DFT results

According to r²SCAN+D3(BJ), tetragonal ordered HfTaTe₀.₇₅Se₀.₂₅ (space group #107) has a formation energy of -0.60 eV/atom.
At the r2SCAN level, cubic BeCd₃Te₄ (space group #215) shows a formation energy of -0.51 eV/atom.
According to PET-OMat-S (machine-learned potential), tetragonal CaNi₂SiAs (space group #107) has a formation energy of -0.67 eV/atom.
At the HSE06 level, cubic MgYScAl (space group #216) (remark: doubtful: it includes the strain energy of another functional's geometry) shows a formation energy of -0.34 eV/atom.